initially bare ZrN(100), after adsorbing 9.5 I per nm², removal of one surface atom as ZrI(g), 0.84 nm² cell / r²SCAN+rVV10 (remark: not checked against measurements; an upper bound) / removal energy at the easiest site found, with any ligands taken from the surface 6.90 eV
α-In2Se3-type In2S3 bilayer with AbBcA BaCcB stacking and the fourfold-coordinated cations of both layers away from the interface, layers pressed together at 2 GPa, registry given from bottom to top, anions as capital letters / DFT (LDA) (remark: not checked against measurements; a layer's own planes slip at some shifts, so it may keep its form only by symmetry) / VBM relative to the vacuum level above -5.262 eV / E_CBM − E_vac (top side) -4.582 eV